First-principles data

- short-circuited Ir(111)/wurtzite ZnO(0001)/Ir(111) capacitor, t_FE = 8 cation layers, Ir (fcc) strained to the FE, abrupt interfaces, single domain, P pointing toward higher layer numbers: r2SCAN+rVV10 (remark: not checked against measurements) g(E_F) for cation layer 7 0.014 per eV per cation, g(E_F) for cation layer 8 0.069 per eV per cation
- the gas-phase protolysis SiH(CH3)3 + HCl → SiHCl(CH3)2 + CH4: transition-state theory with Eckart tunneling on r2SCAN-D4//ωB97X-D3(BJ) (remark: the same calculation in ωB97M-V missed its lab check on rates) log₁₀ of the rate coefficient in cm³ molecule⁻¹ s⁻¹ at 100 °C in the high-pressure limit -31.8, log₁₀ of the rate coefficient in cm³ molecule⁻¹ s⁻¹ at 200 °C in the high-pressure limit -27.8, log₁₀ of the rate coefficient in cm³ molecule⁻¹ s⁻¹ at 300 °C in the high-pressure limit -25.2, log₁₀ of the rate coefficient in cm³ molecule⁻¹ s⁻¹ at 400 °C in the high-pressure limit -23.4
- O3 adsorbed on fluorinated monoclinic HfO2(001), with 7.6 bridging F per nm², coverage 0.95 per nm², intact: RPBE-D3//r2SCAN+rVV10 (remark: not checked against measurements; one of several forms of this termination; the surface is metastable, as it has a lower form) binding energy to the surface (negative if bound) -0.32 eV
- monoclinic (P21/c) Hf0.5Zr0.5O2 with Y on 6.25% of the cation sites and compensating vacancies on 1.56% of the O sites, clamped to the polar phase's (001) plane at +3% biaxial strain, in its own lowest orientation, one quasi-random Hf15Zr15Y2O63 cell: DFT (PBEsol) (remark: not checked against measurements) calculated energy band gap (counting any defect levels) 3.72 eV
- clean Ru(0001), reaction HfCp(NMe2)3 → C11H22HfN3* + H* (by C-H scission; HfCp(NMe2)3 = (cyclopentadienyl)tris(dimethylamido)hafnium) at a full inhibitor layer of butylamine (bound by BuNH2 → C4H10N* + ½ H2; 2.5 per nm²), less one molecule per cell,, 10 Pa gas pressure, 1.57 nm² cell: transition-state theory on rev-vdW-DF2//r2SCAN+rVV10 (remark: not checked against measurements; an unconfirmed saddle; with estimated vibrations) activation energy for reaction out of the adsorbed state from the Arrhenius equation at 250 °C 0.73 eV, decadic logarithm of the rate coefficient in s⁻¹ for reaction out of the adsorbed state at 250 °C 6.0, lg(k_rev/s⁻¹), T = 250 °C 7.0, lg of the reactive collision probability at the surface at 250 °C -0.6
- aqueous conversion of [Bi(NH3)(H2O)7]³⁺ (square antiprismatic, singlet) to [Bi(NH3)(H2O)6]³⁺ (capped trigonal prismatic, singlet), water gained or lost referenced to the liquid: ωB97M-V/SMD//B3LYP-D4 with 12 explicit outer waters and a learned potential's vibrations (remark: not checked against measurements; unsure by about 10 kJ/mol) standard free energy change ΔG° at 25 °C 23.0 kJ mol⁻¹
- bare Al(111), C atom (bonded to 3 H and Al; one of 2 alike) of intact adsorbed AlMe2Cl, coverage 0.91 per nm²: PBEsol ΔSCF on r2SCAN+rVV10 geometries (remark: its lab check passed, but had no case like this) C 1s core-level binding energy relative to E_F (calibrated against one experimental peak) 283.41 eV
- antipolar Pbca phase of HfO2 with 6.25% Ce substitution on the cation sublattice, in-plane lattice fixed to the polar phase's (001) plane at -2% biaxial strain, most stable orientation of this phase, one Hf30Ce2O64 special quasirandom structure: HSE06 on r2SCAN+rVV10 geometries (remark: not checked against measurements) energy difference from the polar Pca2_1 film, E − E_film(Pca2_1) -48.7 meV per formula unit
- the gas-phase dissociation Mo(NtBu)2Me → Mo(NtBu)Me + NtBu: PBE0-D3(BJ)//ωB97X-D3(BJ) (remark: not checked against measurements; the double hybrid and the other functionals disagree) ΔE_diss(0 K) 4.61 eV
- a bilayer of α-In2Se3 (fourfold side down) sliding from AbBcA BcCaB to AbBcA CaAbC stacking, sites lettered from the bottom, anions in capitals: DFT-LDA (remark: not checked against measurements; rough, as the gap is nearly or fully closed; a layer's own planes slip at some shifts, so it may keep its form only by symmetry) change in the electrostatic potential jump, upper minus lower vacuum 14.6 mV, switchable 2D polarization (half the absolute change in out-of-plane dipole moment per unit area) 0.064 pC/m, peak interlayer shear stress (out of AbBcA BcCaB stacking) 477 MPa
- amorphous phase of In-Ga-Zn-O with 3:1:2 cation stoichiometry, Zn atom (bonded to 4 O; 2.26 Å from the defect) at interstitial H (charge +1; as a hydroxyl; nearest metals Zn at 2.3 Å, Zn at 2.5 Å, Zn at 2.5 Å, In at 2.6 Å and In at 2.7 Å): r2SCAN meta-GGA (remark: not checked against measurements; a learned potential made the glass; without the cell's charged background, about 0.2 eV higher per unit of positive charge; with the core hole its sign may differ) initial-state Zn 1s core-level shift (CLS) from the mean Zn binding energy in the defect-free film 0.32 eV, initial-state Zn 1s core-level binding energy shift relative to the same atom in the defect-free structure -0.11 eV
- Si-site Ta at the (011) twin boundary in the C54 phase of TiSi2, substitution at the Si position 2.0 Å out of the GB plane, 1 solute/1.13 nm², a-axis shortest, c-axis longest: r2SCAN meta-GGA (remark: not checked against measurements) E_seg relative to a substitutional site in bulk TiSi2 (negative if bound) 0.05 eV
- electron-induced heterolytic cleavage ZrHCl3 → ZrCl3⁺ + H⁻ in the gas phase: PBE0-D3(BJ)//ωB97X-D3(BJ) (remark: not checked against measurements) thermodynamic threshold (T = 0 K) 10.03 eV
- a-Si3N4 slab terminated by NH2 (4.3 nm⁻²) and NH (4.3 nm⁻²), reaction Mo(CO)6 → MoC6O6(NH2)* (in which the surface's Si-N bond parts, with what it took from the surface in brackets), 1.16 nm² supercell: r2SCAN+rVV10 (remark: not checked against measurements; its edge-sharing tetrahedra may be unusually reactive; one patch of a glass that a learned potential made; the slab has a lower form) ΔE, separated reactants → adsorbed products, annealed surface -0.60 eV
- 3-hexyne adsorbed on bare W(110), intact molecule, surface coverage 0.88 nm^-2: rev-vdW-DF2 (remark: the same calculation in r2SCAN+rVV10 missed its lab check) binding energy to the surface (negative if bound) -4.52 eV
- one platinum atom incorporated in delta-phase Ni2Si at the silicon lattice site 0.6 Å below the (100) surface terminated by nickel, lattice parameters b < a < c: BEEF-vdW on rescaled rev-vdW-DF2 geometries (remark: the same calculation in rev-vdW-DF2 missed its lab check on pure metals; the clean slab may be magnetic) ΔE_sub (Pt from Pt(s), Si to Si(s)) 1.83 eV
- Al2O3(0001) (α phase, clean surface), C atom (bonded to 2 O and C, and to O of the surface) of intact adsorbed CF3COOH, adsorbate coverage of 0.73 per nm²: r2SCAN ΔSCF on r2SCAN+rVV10 geometries (remark: its lab check passed, but had no case like this; at best metastable, as a reacted form is lower; a bond of the surface opens) C 1s core ionization energy (relative to the vacuum level of the surface with no adsorbate, calibrated using one experimental peak) 294.79 eV
- a-InGaZnO4 obtained at a quenching rate of 270 K ps⁻¹, O atom (bonded to 1 In, 1 Ga and 1 Zn at 1.86 to 2.09 Å), undefected host, quenched structure no. 2: LAK on r2SCAN geometries (remark: such values missed their lab check; a learned potential made the glass) ¹⁷O quadrupole coupling constant (C_Q) 4.73 MHz
- Ru2Si (Pnma), 0.2 at.% excess Si: r2SCAN + transition-state theory with r2SCAN vibrations (remark: this method missed its lab check on diffusion in compounds; a lower path may exist) local Arrhenius slope at 300 °C, as an activation energy, of the net-transport (not tracer) diffusivity of Ru in the a direction 2.32 eV, log₁₀ of the a-axis Ru diffusivity for net mass transport (not the tracer diffusivity) in cm²/s at 100 °C -36.0, log₁₀ of the a-axis Ru diffusivity for net mass transport (not the tracer diffusivity) in cm²/s at 300 °C -25.0, log₁₀ of the a-axis Ru diffusivity for net mass transport (not the tracer diffusivity) in cm²/s at 400 °C -22.0, pre-exponential factor of the net-transport (not tracer) diffusion coefficient of Ru along a 3e-05 cm²/s, activation volume for net-transport (non-tracer) diffusion of Ru along the a axis 0.88 atomic volumes
- model SiOCH: methylated a-SiO2, 2.8 Si-CH3 nm⁻², 1.4 OH nm⁻², tricarbonyl(2,3-dimethylbutadiene)ruthenium adsorbed on a full inhibitor layer of bis(dimethylamino)dimethylsilane (bound by SiMe2(NMe2)2 + H* → SiC4H12N* + C2H7N; 0.7 per nm²), 10 Pa gas pressure, 1.45 nm² cell: transition-state theory on ωB97M-V//r2SCAN+rVV10 (remark: not checked against measurements; one patch of a glass that a learned potential made; the slab may have a lower form; with estimated vibrations) log10(equilibrium coverage) of the molecularly adsorbed species at 250 °C, as a fraction of sites and with reactions neglected -8.8
- MoP2 (Cmc2_1), relaxed using the r2SCAN functional, a the shortest axis and b the longest: r2SCAN+SOC + Boltzmann transport with a constant relaxation time (remark: the same calculation in r2SCAN missed its lab check on Hall coefficients for a constant mean free path; a component's sign depends on the scattering that is assumed; so anisotropic that a polycrystal's value can lie far from the mean) 295 K ordinary Hall coeff. (low field, B along a, − for electrons, + for holes) -29.6 ×10⁻¹⁰ m³/C, ordinary Hall coefficient R_0 at 295 K in a weak field parallel to b (negative for electron-like carriers) -7.97 ×10⁻¹⁰ m³/C, low-field ordinary R_H (295 K, H ∥ c) -29.5 ×10⁻¹⁰ m³/C, ordinary R_H at 295 K (low-field limit, directional average, negative if electron-like) -22.4 ×10⁻¹⁰ m³/C
- gas-phase protolysis IrCp(CO)2 + N2H4 → Ir(NH2NH)(CO)2 + CpH: PW6B95-D3(BJ)//ωB97X-D3(BJ) (remark: the same calculation in ωB97M-V missed its lab check on activation energies) activation enthalpy at 298 K relative to the separated reactants on the singlet surface 114.7 kJ mol⁻¹
- ordered Hf0.5Zr0.5O2 (Pc), missing Hf atom, polar orthorhombic phase, Hf and Zr in alternate (001) planes, charge -1, spin 1/2, about C1 symmetry, nucleus: Hf with 7 O at 2.08 to 2.29 Å, 2.98 Å from the atom with the most spin: HSE06 hybrid DFT (remark: the state is in doubt; the isotropic part lacks core polarization) principal component of A(¹⁷⁷Hf) with the smallest absolute value 21.7 MHz, principal component of A(¹⁷⁷Hf) with the second-largest magnitude 22.1 MHz, largest-magnitude principal value of the ¹⁷⁷Hf hyperfine tensor 33.0 MHz
- clean Cu(111), ordered monolayer of the thiol C18H38S (R-SH → RS* + ½ H2, R = octadecyl), surface density 5.21 molecules per nm², 2 in each cell: rev-vdW-DF2 (remark: this kind of calculation missed its lab check; without the metal adatoms that real thiolates bind; such tilts were far too large) average cant angle of the tails, measured from the surface normal 32 deg